First-principles data

compound & symmetry & case & functional & result & experiment \\
\hline
NaAuBr$_4$ & P2$_1$/c & - & HSE06 & computed energy band gap 2.02 eV & - \\
C$_{13}$H$_{17}$NO$_2$Se & P$\bar{1}$ & - & r2SCAN+rVV10 & electron effective mass for density of states calculations 5.8 m_e; conduction-band effective DOS at room temperature 3.5e+20 per cm³; energy difference between the first and second conduction bands 0.09 eV; hole mass 11 m_e; hole density-of-states effective mass 6.8 m_e; VB effective density of states at room temperature 4.4e+20 per cm³ & - \\
Ti4CuGaC2 & P-6m2 & - & r2SCAN & electric field gradient (EFG) V$_{zz}$ at copper nuclei -4.81 ×10²¹ V/m²; η$_Q$(Cu) 0.00; size of the Cu NMR quadrupolar coupling C$_Q$ 25.6 MHz; highest NQR transition frequency for Cu 12.8 MHz; electric field gradient (EFG) V$_{zz}$ at gallium nuclei -15.4 ×10²¹ V/m²; η$_Q$(Ga) 0.00 & - \\
Hf$_3$Fe$_8$Ge & R3m & - & r2SCAN & bare plasma frequency ω$_{pl}$ 2.30 eV; Fermi-surface rms average of v$_F$ 2.80 ×10⁵ m/s; resistivity–mean free path product (ρλ) 28.0 ×10⁻¹⁶ Ω m²; lowest plasma frequency ω$_p$ 2.24 eV; highest plasma frequency ω$_p$ in any direction 2.41 eV; electrical resistivity times electron mean free path (ρ·λ) for transport along the best axis 26.0 ×10⁻¹⁶ Ω m² & - \\
NiPdAu$_2$ & P4/mmm & - & r2SCAN & mean atomic volume 15.1 Å^3/atom & - \\
Ta$_2$Rh$_2$Pt & C2/m & - & r2SCAN & mean Bader basin volume V$_{Bader}$ of Ta 13.2 Å³; mean Bader basin volume V$_{Bader}$ of Rh 16.4 Å³; mean Bader basin volume V$_{Bader}$ of Pt 18.7 Å³ & - \\
CsKRuF$_6$ & Cm & - & r2SCAN & electron effective mass for density of states calculations 31 m_e; conduction-band effective DOS at room temperature 4.4e+21 per cm³; ΔE to next CB (same spin) 0.03 eV; hole mass 26 m_e; hole density-of-states effective mass 20 m_e; VB effective density of states at room temperature 2.3e+21 per cm³ & - \\
Y$_3$Ru$_3$Ga & Cmcm & - & r2SCAN & real part of the relative permittivity at 633 nm -1.2; imaginary part of the relative permittivity at 633 nm 24 & - \\
Ca$_6$IrAu$_2$ & P2$_1$/c & - & r2SCAN & number of electrons in occupied 5d states per Ir atom 9.0; DOS-weighted average of E − E$_F$ over occupied Ir 5d states -2.00 eV; number of electrons in occupied 5d states per Au atom 9.9; DOS-weighted average of E − E$_F$ over occupied Au 5d states -4.66 eV & - \\
SrCmAtO$_6$ & P$\bar{3}$1c & - & r2SCAN & size of the spin moment μ$_S$ per curium atom with spin-orbit interaction included 6.10 μB & - \\
La2FeAuC & P4/mmm & - & r2SCAN & number of electrons in occupied 5d states per Au atom 9.6; DOS-weighted average of E − E$_F$ over occupied Au 5d states -4.85 eV; number of electrons in occupied 2p states per C atom 3.4; DOS-weighted average of E − E$_F$ over occupied C 2p states -2.65 eV & - \\
VIrAl$_2$ & Fm$\bar{3}$m & iridium-193 Mössbauer spectra & r2SCAN & Ir isomer shift relative to Ir metal 0.23 mm/s; quadrupole splitting ΔE$_Q$ of Ir 0.00 mm/s & - \\
C$_{13}$H$_{15}$ClN$_2$O$_6$ & P2$_1$ & - & r2SCAN+rVV10 & mean atomic volume 9.4 Å^3/atom & - \\
K$_3$LaBi$_2$S$_6$ & C2/m & - & r2SCAN+rVV10 & electron effective mass along a 0.58 m_e; conduction-band effective mass along b 0.60 m_e; conduction-band effective mass normal to the (001) plane 14 m_e & - \\
Na$_4$CeNp$_3$S$_8$ & R$\bar{3}$m & - & r2SCAN & number of electrons in occupied 3p states per S atom 4.8; barycentre of the filled part of the S 3p band referenced to the valence band edge E$_v$ -3.42 eV & - \\
Pb2MnSnCl8 & P2/m & - & r2SCAN+U+rVV10 & size of the spin moment per manganese atom with spin-orbit interaction included 4.50 μB & - \\
AgCu(NH$_3$)$_4$(SCN)$_3$ & C2/m & - & r2SCAN+rVV10 & distance to the convex hull 93 meV per atom; E$_{coh}$ 3.93 eV atom⁻¹; volumetric mass density 2.26 g/cm^3 & - \\
MnFeO$_4$ & P2/c & - & r2SCAN+U & d ln μ/d ln V of the magnetic moment μ 0.37; bulk modulus 202 GPa & - \\
C$_{10}$H$_{28}$Co$_2$N$_2$O$_{18}$ & P$\bar{1}$ & - & r2SCAN+U+rVV10 & B/G ratio 1.95; P-wave velocity V$_P$ 4.91 km/s; shear wave velocity 2.71 km/s; average sound velocity 3.02 km/s; Debye temperature 451 K; minimum lattice thermal conductivity 1.4 W m-1 K-1 & - \\
UPTe & I4/mmm & - & r2SCAN & DOS-weighted average of E − E$_F$ over occupied Te 5s states -11.21 eV; number of electrons in occupied 5p states per Te atom 4.2; DOS-weighted average of E − E$_F$ over occupied Te 5p states -2.86 eV & - \\
LaO6RuSr2 & #14 & - & r2SCAN & Weiss temperature θ$_W$ -145 K & - \\
Au$_8$Zn$_2$Sn & C2/m & - & r2SCAN & ε$_2$^inter(0.5 eV) 129; ε$_2$^inter(0.75 eV) 71; ε$_2$^inter(1 eV) 49; ε$_2$^inter(1.25 eV) 33; ε$_2$^inter(1.5 eV) 25; ε$_2$^inter(2 eV) 15 & - \\
Be$_2$MnBr$_6$ & Ibam & - & r2SCAN+U+rVV10 & electron effective mass for density of states calculations 8.6 m_e; conduction-band effective DOS at room temperature 6.3e+20 per cm³; ΔE to next CB (same spin) 0.13 eV; hole mass 3.2 m_e; hole density-of-states effective mass 4.0 m_e; VB effective density of states at room temperature 2e+20 per cm³ & - \\
DyCuW$_2$O$_8$ & P$\bar{1}$ & - & r2SCAN & mean Bader effective charge Q$_B$ of Dy 2.32 e; mean Bader effective charge Q$_B$ of Cu 0.83 e; mean Bader effective charge Q$_B$ of W 3.08 e; mean Bader effective charge Q$_B$ of O -1.16 e & - \\
Sc$_2$PtCuGa$_4$ & Amm2 & - & r2SCAN & mean atomic volume 16.3 Å^3/atom & - \\
GdRh$_2$B$_2$C & I4/mmm & - & r2SCAN & bare plasma frequency ω$_{pl}$ 4.58 eV; Fermi-surface rms average of v$_F$ 5.32 ×10⁵ m/s; resistivity–mean free path product (ρλ) 14.0 ×10⁻¹⁶ Ω m²; lowest plasma frequency ω$_p$ 4.12 eV; highest plasma frequency ω$_p$ in any direction 4.79 eV; electrical resistivity times electron mean free path (ρ·λ) for transport along the best axis 13.0 ×10⁻¹⁶ Ω m² & - \\
BiAlO3 & R-3c & - & r2SCAN & volumetric mass density 8.77 g/cm^3 & BiAlO3 (perovskite, R3c): density = 8.201 g/cm³ (from unit-cell volume) \\
Cs$_2$PrBiS$_4$ & P2/m & - & r2SCAN+rVV10 & electron effective mass for density of states calculations 0.58 m_e; conduction-band effective DOS at room temperature 1.1e+19 per cm³; energy difference between the first and second conduction bands 0.37 eV; hole mass 0.68 m_e; hole density-of-states effective mass 0.87 m_e; VB effective density of states at room temperature 2e+19 per cm³ & - \\
CoAuO2 & P63/mmc & - & r2SCAN+U & compression modulus 213 GPa & - \\
Ag$_3$PuF$_8$ & C2/m & - & r2SCAN & size of the spin moment per silver atom with spin-orbit interaction included 0.20 μB; size of the spin moment per plutonium atom with spin-orbit interaction included 3.38 μB & - \\
CaLa$_3$VO$_8$ & Cmcm & - & HSE06 & computed smallest direct band-gap energy E$_g$,dir 3.97 eV; computed band gap with SOC 3.94 eV & - \\
C$_{14}$H$_{12}$Co$_3$N$_2$O$_{12}$ & P$\bar{1}$ & - & r2SCAN+rVV10 & magnetic transition temperature (MFA) 114 K; Weiss temperature θ$_W$ -66 K; magnon bandwidth 24 meV; spin-wave stiffness 16 meV Å²; micromagnetic exchange constant 0.05 pJ/m & - \\